formula, space group, case, method, remark, result
TiSi (titanium monosilicide), "Pnma, orthorhombic", B interstitial next to a Ti vacancy, r2SCAN + defect scattering theory, "not checked against measurements; only the initial slope, as a whole at.% may add far less; only metastable, as the same atoms are lower as a pair", "orientationally averaged specific residual resistivity (dilute limit) 58.2 μΩ cm per at.%; residual resistivity increase per at.% of defects along [100], dilute limit 62.7 μΩ cm per at.%; residual resistivity increase per at.% of defects along [010], dilute limit 56.3 μΩ cm per at.%; dilute-limit defect resistivity per at.% for current along c 55.7 μΩ cm per at.%"
Cu (copper), "Fm-3m, cubic", "atomic Si adsorbate on the (111)-oriented surface, fcc-hollow adsorption of Si midway between close-packed steps (type B, triangular microfacet), 3-fold coordinated by terrace Cu, Si–Si spacing 7.6 Å in the step direction, unreconstructed vicinal (332) with 11.7 Å terraces", DFT-PBEsol, converged only to about 0.04 eV, WF shift vs. the pristine surface 0.05 eV
bare Rh(111), -, "C atom (bonded to 3 H and N; one of 6 alike) of intact adsorbed HfCp(NMe2)3, coverage 1.01 per nm²", r2SCAN ΔSCF on r2SCAN+rVV10 geometries, "not checked against measurements; partly dissociated, with a bond stretched by over 18%", "C 1s CLS (ref.: C bonded to 3 H and N in HfCp(NMe2)3 gas, WF of adsorbate-free surface added) -0.12 eV"
"Si0.5Ge0.5(100) decorated with OH on each dimer's Si atom and H on its Ge atom, zigzag along the row", -, "band of the antisymmetric N-C stretch of CH3 bonded to N (3 modes per cell) at the reacting site after the step O-H* + Hf(NMe2)4 → O-Hf(NMe2)3* + HNMe2, cell area 1.2 nm²", DFT-PBEsol, "not checked against measurements; one random arrangement of the alloy; the product may have lower forms; rough, from few k-points", in-plane IR intensity per cell (x + y) 87 km/mol
dissociation of adsorbed SiH3Cl into SiH2Cl* and H* on the Ru/Si-terminated (110) surface of CsCl-type RuSi at a Cl precoverage of 7.2 nm⁻², -, surface cell area 0.97 nm², optB88-vdW//rev-vdW-DF2, "not checked against measurements; the layer rearranges into a higher form than its reference, and a lower one may exist", reaction energy with each species adsorbed separately -0.10 eV
SiO2 on Si0.75Ge0.25(001) strained to Si, -, "Si dangling bond (backed by two Si and one Ge, a centre of the Pb family) near the interface, 0.9 Å into the Si0.75Ge0.25 from interface 1, total charge 0, reaction: Si-F + H2O → Si-OH + HF", r2SCAN+rVV10, one path at one site in one model; not checked against measurements, reverse activation energy 0.92 eV
CoSi (cobalt monosilicide), "P2_13, cubic", "freestanding 0.76 nm thick membrane with (111) surface orientation, made, 12 atomic layers, inequivalent faces, top face Co-terminated and cut 0.71 Å above the next Si layer, with an ordered N overlayer of 3 atoms/nm² on the top face", RPBE on rescaled r2SCAN geometries, functionals differ widely on its moments, maximum magnetic moment per atomic site 0.69 Bohr magnetons; lowest signed atom-resolved magnetic moment (positive along the largest moment) -0.02 Bohr magnetons; sum of local magnetic moments per 25-atom cell 5.37 Bohr magnetons
a-In–Ga–Zn–O with cation ratio In:Ga:Zn = 1:1:2, -, "Zn atom (bonded to 4 O; 2.46 Å from the defect) at interstitial H (charge -1; as a hydroxyl; nearest metals Zn at 2.4 Å, Zn at 2.5 Å, Zn at 2.6 Å, Zn at 2.7 Å and In at 2.8 Å)", DFT (r2SCAN), "such values missed their lab check; a learned potential made the glass; it may ionize in a larger cell; metals trap two of the electrons, and in HSE06 such forms are almost never as stable as charge +1", ⁶⁷Zn quadrupole coupling constant (C_Q) -25.4 MHz; η (EFG) 0.53
ZnO (zinc(II) oxide), -, "Cu on the Zn site next to Li on the Zn site, charge 0, spin 1, about Cs symmetry, nucleus: Cu with 4 O at 1.85 to 1.92 Å, part of the defect and with the most spin", DD-PBE0 on HSE06 geometries, "transition-metal guests' couplings missed their lab check; the orbital term is left out, and may be large", anisotropic part (A∥ − A_iso)/2 of the ⁶³Cu hyperfine interaction -41.8 MHz
a-In–Ga–Zn–O with cation ratio In:Ga:Zn = 1:4:1, -, "O atom (bonded to 3 Ga and 1 Zn; 3.71 Å from the defect) at an O vacancy holding one H (charge -1; as H on metal; the missing O was bonded to 1 In, 1 Ga and 2 Zn; nearest metals Zn at 1.9 Å, Zn at 2.0 Å, Ga at 2.2 Å, In at 2.2 Å and Ga at 3.4 Å)", HSE06 on r2SCAN geometries, "such values missed their lab check; a learned potential made the glass; metals trap two of the electrons, and in HSE06 such forms are almost never as stable as charge +1; includes a lasting rearrangement of the glass", nuclear quadrupole coupling constant C_Q of ¹⁷O 4.44 MHz
the gas-phase insertion NiCl2 + SiF2 → Ni(SiClF2)Cl, -, -, PW6B95-D3(BJ)//ωB97X-D3(BJ), the same calculation in ωB97M-V missed its lab check on activation energies; spin-contaminated, ΔH‡(298 K) relative to separated reactants on the singlet surface 11.1 kJ/mol
a 6-atom Re cluster on monolayer MoS2, -, "lowest form found, unreacted with the surface", DFT-PBEsol, the same calculation in r2SCAN+rVV10 missed its lab check; rests on an intact structure that is metastable against reacting with the surface, energy cost of dividing into two surface-bound clusters with 3 and 3 atoms 5.56 eV
tetragonal germanium oxide, -, "Rh on the Ge site, charge state -1", DFT (r2SCAN), -, q_Bader(O) averaged over 6 atoms 2.0 Å from the defect center -1.21 e; q_Bader(Ge) averaged over 2 atoms 2.9 Å from the defect center 2.59 e; q_Bader(O) averaged over 4 atoms 3.3 Å from the defect center -1.29 e; q_Bader(Ge) averaged over 3 atoms 3.4 Å from the defect center 2.58 e
amorphous Ga-Zn-O with Ga:Zn = 5:1, -, "O atom (bonded to 3 Ga at 1.83 to 1.92 Å) (the 3rd highest in coupling of 3 such), quenched structure 6, no defects", HSE06 on r2SCAN geometries, such values missed their lab check; a learned potential made the glass, nuclear quadrupole coupling constant C_Q of ¹⁷O 4.56 MHz
IrCl(CO)3* → Ir(CO)3* + Cl* on Ir(111) already carrying 5.8 × 10¹⁴ CH3/cm², -, surface cell area 1.03 nm², r2SCAN+rVV10//rev-vdW-DF2, "the same calculation in rev-vdW-DF2 missed its lab check on clean surfaces' barriers; an adsorbed state may be short-lived; no saddle, as the path falls straight to the products", E_max(proposed path) − E(adsorbed reactant) 0.17 eV
α-quartz silicon dioxide, -, "B on the Si site next to a Na interstitial, charge -1, spin 1/2, about C1 symmetry, nucleus: O with 2 Si at 1.62 to 1.63 Å, 3.26 Å from the atom with the most spin", hybrid DFT (HSE06), this charge is never the stable one, net p-electron spin within the atom's projector augmented-wave sphere 0.010 electrons
reaction Hf(N(CH3)2)3(Cp)* + H* → Hf(N(CH3)2)3* + CpH* on Si-terminated HfSi(210) (axes b < c < a), -, -, rev-vdW-DF2, this method puts whole depositions too far uphill, reaction energy with each species adsorbed separately -0.93 eV
perovskite BaTiO3 with 2 Nd substituting for Ba and 1 Ba vacancy per 8 formula units, -, "stress-free P4mm structure, most stable ordering found, pseudocubic frame with a ≤ b ≤ c", PBEsol on r2SCAN+rVV10 geometries, not checked against measurements, mean Born effective charge Z*aa of Ti 7.02 e; bb component of the Born effective charge tensor averaged over Ti sites 7.02 e; mean Z*cc(Ti) 5.91 e; mean Born effective charge Z*aa of O -3.26 e; bb component of the Born effective charge tensor averaged over O sites -3.26 e; mean Z*cc(O) -2.91 e
"Si–Si acid hydrolysis of SiH2(OH)-SiH3 (silicon cluster model, aqueous, with H3O⁺)", -, "3 additional explicit H₂O, etchant at 1 mol L⁻¹, alternative pathway (associative) rather than the lowest found", ωB97M-V/SMD//B3LYP-D4, "this method missed its lab check; probably too high, as the hydronium must stay beside the bond", Gibbs free energy of activation ΔG‡ at 25 °C for the greatest climb from the reactants or any previously reached minimum 156.2 kJ/mol
"aminated monoclinic HfO2(001) (bridging NH2: 3.8 nm⁻², bridging OH: 3.8 nm⁻²)", -, "C atom (in CHO2; bonded to H and 2 O) of reacted HCOOH (split into CHO2 (on Hf) and H (on N)), surface coverage 0.95 nm⁻²", r2SCAN ΔSCF on r2SCAN+rVV10 geometries, "not checked against measurements; the surface is metastable, as it has a lower form; other products may be lower; less sure, as electrons probably drifted into a level that the hole pulls down", C 1s XPS chemical shift with respect to C bound to H and 2 O in gas-phase HCOOH -2.18 eV; screening-induced part of the C 1s core-level shift relative to the C bonded to H and 2 O in free HCOOH molecules -2.39 eV
amorphous In-Zn oxide (In:Zn = 1:5), -, "O atom (bonded to 1 In and 3 Zn; 3.19 Å from the defect) at interstitial H (charge +1; as a hydroxyl; nearest metals Zn at 2.3 Å, Zn at 2.4 Å, Zn at 2.6 Å, Zn at 2.7 Å and Zn at 2.8 Å)", DFT (r2SCAN), "not checked against measurements; a learned potential made the glass; includes a lasting rearrangement of the glass; without the cell's charged background, about 0.2 eV higher per unit of positive charge; with the core hole its sign may differ", initial-state oxygen 1s core-electron binding energy minus its mean value in the film without defects -0.12 eV; initial-state oxygen 1s core-electron binding energy minus that of the same atom without the defect -0.18 eV
amorphous In-Ga-O with In:Ga = 1:2, -, "In atom (bonded to 5 O; 3.59 Å from the defect) at an O vacancy (charge +2; the missing O was bonded to 2 Ga; nearest metals Ga at 2.2 Å, Ga at 2.7 Å, Ga at 2.9 Å, In at 3.4 Å and In at 3.5 Å)", DFT (r2SCAN), "not checked against measurements; a learned potential made the glass; without the cell's charged background, about 0.2 eV higher per unit of positive charge; with the core hole its sign may differ", initial-state indium 1s core-electron binding energy minus its mean value in the film without defects 0.57 eV; initial-state indium 1s core-electron binding energy minus that of the same atom without the defect -0.06 eV
gaseous SnH3(SH), -, name: trihydrido(sulfanyl)tin, binary-encounter-Bethe (BEB) theory on G0W0 levels//ωB97X-D3(BJ), not checked against measurements, total electron ionization cross section at 70 eV 9.67 Å²; total electron ionization cross section at 100 eV 8.87 Å²; total electron ionization cross section at 200 eV 6.46 Å²; total electron ionization cross section at 500 eV 3.54 Å²; total electron ionization cross section at 1000 eV 2.08 Å²
bare C54-TiSi2(001), -, "F atom (bonded to C; F-C 1.35 Å; one of 3 alike) of intact adsorbed hexafluoroacetylacetone (enol), coverage 0.64 per nm²", r2SCAN ΔSCF on r2SCAN+rVV10 geometries, "not checked against measurements; the thin slab distorts; the surface is metastable, as it has a lower form", "core-level F 1s binding-energy shift (relative to F bonded to C in gaseous Hhfac, F-C 1.35 Å, after adding the adsorbate-free surface's work function) -2.51 eV; initial-state part of the F 1s shift (relative to F bonded to C in gaseous Hhfac, F-C 1.35 Å, after adding the adsorbate-free surface's work function) -0.67 eV; final-state (screening) part of the F 1s shift (relative to F bonded to C in gaseous Hhfac, F-C 1.35 Å, after adding the adsorbate-free surface's work function) -1.84 eV"